DFT results

We ran HSE06 on T2-MgAl2C2 (P-3m1) and found that its E_f is -0.14 eV/atom.
When Cu2CdSiTe2S2 (Fmm2) is calculated with HSE06, the E_f is -0.43 eV/atom.
When MnNiAl (P63/mmc) is calculated with r2SCAN, the E_f is -0.43 eV/atom.
We ran rev-vdW-DF2 on Mg2Al2Se4S (P3m1) and found that its E_f is -1.12 eV/atom.
When VO2 (P21/c) is measured, the formation enthalpy is -176 kcal/mol (298 K). We ran r2SCAN on VO2(M1) (P21/c) (spin polarization neglected) and found that its E_f is -2.57 eV/atom.
We ran rev-vdW-DF2 on Sb8S3 (P21/m) and found that its E_f is -0.10 eV/atom.
When Hf(CN2)2 (Pbcn) is calculated with HSE06, the E_f is -0.54 eV/atom.
We ran PBEsol on Y2Ge5 (Pmmn) and found that its E_f is -0.61 eV/atom.
When Ga2Sb2C4N2H16Se7 (C2/c) is calculated with r2SCAN+rVV10, the E_f is -0.32 eV/atom.
We ran r2SCAN on Sc3AlSi2 (Immm) and found that its E_f is -0.72 eV/atom.
We ran r2SCAN on Dy2NiRuO6 (P21/c) and found that its E_f is -2.58 eV/atom.
When Li2PbO3 (C2/c) is calculated with HSE06, the E_f is -1.41 eV/atom.
We ran r2SCAN on YHfN2 (R-3m) and found that its E_f is -1.99 eV/atom.
When Ca2Ru3CuGe4 (P-4m2) is calculated with r2SCAN, the E_f is -0.48 eV/atom.
We ran r2SCAN+rVV10 on HgTeI (C2/m) and found that its E_f is -0.23 eV/atom.
When SrPbO2 (P21/c) is calculated with r2SCAN+rVV10, the E_f is -2.12 eV/atom.